Computed values

When a surface Rh atom (bonded to 9 Rh, and to Cl and Si of the adsorbate; 0.1 Å above the adsorbate-free surface's top heavy atom) beside the adsorbed product of the step SiCl4 → SiCl3* + Cl* on bare Rh(111) (coverage 1.01 per nm²) is calculated with PBEsol ΔSCF on r2SCAN+rVV10 geometries (remark: its lab check passed, but had no case like this; the product may have lower forms), the core-level Rh 3d5/2 binding energy (from the Fermi level, calibrated to one measured line) is 306.93 eV and the core-level Rh 3d5/2 binding-energy shift (relative to the substrate's own line) is -0.29 eV.